Al$_{2}$NP (P3m1) was studied in PET-MAD-S 1.6 (machine-learned potential), where its lowest zone-center optical phonon frequency (negative if imaginary) equals 171.6 cm-1. Cr3Si-type V$_{3}$As ((110) in-plane biaxial strain of +1%) was studied in PBEsol, where its lowest zone-center optical phonon frequency (negative if imaginary) equals 148.1 cm-1. hafnium zirconate (P$\bar{4}$m2) (+1.5% (001) biaxial strain, out-of-plane dimension fixed) was studied in LDA, where its lowest zone-center optical phonon frequency (negative if imaginary) equals 80.07 cm-1. Within MACE-MPA-0+D3(BJ) (machine-learned potential), zinc metasilicate (C2/m) is found to have a lowest zone-center optical phonon frequency (negative if imaginary) of 41.37 cm-1. Within PET-OMat-S (machine-learned potential), NiCd$_{4}$ (I4/mmm) is found to have a lowest zone-center optical phonon frequency (negative if imaginary) of 44.67 cm-1. Si$_{3}$As$_{4}$ (I$\bar{4}$3d) was studied in PBE, where its lowest zone-center optical phonon frequency (negative if imaginary) equals 60.17 cm-1. Within RPBE, RuNiAl$_{2}$ (P4/mmm) is found to have a lowest zone-center optical phonon frequency (negative if imaginary) of 154.7 cm-1. K$_{2}$HgO$_{2}$ (I4/mmm) was studied in PBEsol, where its lowest zone-center optical phonon frequency (negative if imaginary) equals 80.69 cm-1, its average high-frequency dielectric constant equals 3.163, its long-wavelength refractive index n$_{∞}$ averaged over polarisation directions equals 1.779 and its signed birefringence (n$_{ε}$ − n$_{ω}$) equals 0.224. CdZnTe$_{2}$ (P3m1) was studied in MACE-MPA-0+D3(BJ) (machine-learned potential), where its lowest zone-center optical phonon frequency (negative if imaginary) equals 30.38 cm-1. Within MACE-MPA-0 (machine-learned potential), LaFeSc2O6 (I-42m) (remark: not the ground state) is found to have a lowest zone-center optical phonon frequency (negative if imaginary) of -238.3 cm-1. Pb2WO5 (C2/m) was studied in PBEsol, where its lowest zone-center optical phonon frequency (negative if imaginary) equals 24.74 cm-1, its average high-frequency dielectric constant equals 4.553 and its long-wavelength refractive index n$_{∞}$ averaged over polarisation directions equals 2.134. Within PET-MAD-S 1.6 (machine-learned potential), SnZrO$_{3}$ (Pm$\bar{3}$m) (external pressure of 5 GPa) is found to have a lowest zone-center optical phonon frequency (negative if imaginary) of -202.5 cm-1. Al4P3N (P-43m) was studied in PBE, where its lowest zone-center optical phonon frequency (negative if imaginary) equals 158.4 cm-1. TaMoN$_{2}$ (Imm2) was studied in MACE-MPA-0 (machine-learned potential), where its lowest zone-center optical phonon frequency (negative if imaginary) equals 159.3 cm-1. Within LDA, magnesium diiodide (R$\bar{3}$m) is found to have a lowest zone-center optical phonon frequency (negative if imaginary) of 66.05 cm-1. Within r2SCAN, TiSiC$_{2}$ (P3m1) is found to have a lowest zone-center optical phonon frequency (negative if imaginary) of 99.86 cm-1. Within PBEsol, InGa$_{2}$As$_{3}$ (Imm2) ((010) in-plane biaxial strain of +1%) is found to have a lowest zone-center optical phonon frequency (negative if imaginary) of 58.51 cm-1. PtCuAl$_{3}$ (P3m1) ((0001) in-plane biaxial strain of -1%) was studied in PET-OMAD-S (machine-learned potential), where its lowest zone-center optical phonon frequency (negative if imaginary) equals 117.5 cm-1. Within SevenNet-l3i5 (machine-learned potential), BaReBi$_{2}$ (I$\bar{4}$m2) is found to have a lowest zone-center optical phonon frequency (negative if imaginary) of -98.33 cm-1. Within SevenNet-l3i5+D3(BJ) (machine-learned potential), ZrGeSi$_{2}$O$_{8}$ (C2) is found to have a lowest zone-center optical phonon frequency (negative if imaginary) of 60.12 cm-1. MgW (Cmmm) was studied in PBEsol, where its lowest zone-center optical phonon frequency (negative if imaginary) equals 110.1 cm-1. rubidium hexafluoroplatinate(IV) (P$\bar{3}$m1) (strained +2.25% in shear between [11$\bar{2}$0] and [1$\bar{1}$00]) was studied in PBE, where its lowest zone-center optical phonon frequency (negative if imaginary) equals 49.89 cm-1, its average high-frequency dielectric constant equals 2.329 and its long-wavelength refractive index n$_{∞}$ averaged over polarisation directions equals 1.526. Experimentally, unstrained Rb2PtF6 (P-3m1) has a refractive index of 1.541 (single crystal, middle principal value). HfTaSSe$_{3}$ (P3m1) was studied in PBE+D3(BJ), where its lowest zone-center optical phonon frequency (negative if imaginary) equals 26.72 cm-1. Within r2SCAN, HgTe (P3221) (-2% biaxial strain in the (0001) plane) is found to have a lowest zone-center optical phonon frequency (negative if imaginary) of 20.31 cm-1.